Computed values

Q: What does mBJ give for AgAlTe2 (I-42d) (+3% biaxial strain in the (100) plane, other dimensions held)?
A: The direction-averaged hole mass mh (harmonic mean) is 0.514 m_0.

Task: estimate the r²SCAN+rVV10 result for C10H22Cl4Se2Sn (C2/c) (under 1 GPa) (remark: doubtful).
Answer: direction-averaged hole mass mh (harmonic mean) 5.880 m_0

Experiment gives unstrained ZnTe (zincblende, F-43m) a hole mass of 0.65 m_e (300 K).
Q: What does LDA give for wurtzite ZnTe (-1% uniaxial deformation along [11-20])?
A: The direction-averaged hole mass mh (harmonic mean) is 0.232 m_0, the strain energy per atom is 0.553 meV/atom and the σ_uniaxial (tensile > 0) is -0.632 GPa.

Q: What does BLYP give for ZrO2 (Pca21) (+1.5% shear strain between [010] and [100])?
A: The direction-averaged hole mass mh (harmonic mean) is 1.937 m_0.

Q: What does r²SCAN+rVV10 give for zirconium molybdenum oxide (ZrMo2O8) (P-3m1)?
A: The direction-averaged hole mass mh (harmonic mean) is 3.184 m_0.

Task: estimate the r²SCAN+D3(BJ) result for C7H5Br2NO2 (P-1) (under 1 GPa).
Answer: direction-averaged hole mass mh (harmonic mean) 2.452 m_0

Task: estimate the SG4 result for rubidium yttrium thallium selenide (RbY2TlSe4) (P-6m2) (+2% biaxial strain in (11-20), no Poisson relaxation).
Answer: direction-averaged hole mass mh (harmonic mean) 0.596 m_0, strain energy per atom 6.428 meV/atom and ⟨σ∥⟩ (tension positive) 1.774 GPa

Q: What does TASK give for LaOBr (P4/nmm)?
A: The direction-averaged hole mass mh (harmonic mean) is 0.845 m_0.

Q: What does PBEsol give for RbKNaSb (P-3m1)?
A: The direction-averaged hole mass mh (harmonic mean) is 0.686 m_0, the VRH shear modulus G is 9.26 GPa, the polycrystalline Young's modulus (Hill) is 22.85 GPa, the stiffness matrix element C11 is 30.21 GPa and the stiffness matrix element C12 is 9.19 GPa.

Task: estimate the r²SCAN result for Ag2ZnSiS4 (Pc) (under 1.5 GPa).
Answer: direction-averaged hole mass mh (harmonic mean) 0.876 m_0

Q: What does PBEsol give for beta-Y2NCl3 (-1.2% uniaxial deformation along [010])?
A: The direction-averaged hole mass mh (harmonic mean) is 2.458 m_0, the strain energy per atom is 0.923 meV/atom and the σ_uniaxial (tensile > 0) is -1.083 GPa.

Task: estimate the r²SCAN result for B-Ta2O5 (C2/c) (-4.5% uniaxial deformation along [100]) (remark: doubtful).
Answer: direction-averaged hole mass mh (harmonic mean) 4.223 m_0